Crystal	Symmetry	Case	Method	Remark	Energy relative to the P-3m1 order [meV/atom]
LiScTe₂	Imm2	-	SCAN+rVV10	doubtful: it includes the strain energy of another functional's geometry	40.94
FeMn	P6̄m2	P6̄m2 site ordering, fraction of unlike pairs = 64%	DFT-r2SCAN	doubtful: the cells may be in different spin or electronic states, so their differences needn't come from the stated change	-469.7
AlGaN2	R-3m	-	ωB97X	doubtful: it includes the strain energy of another functional's geometry	4.084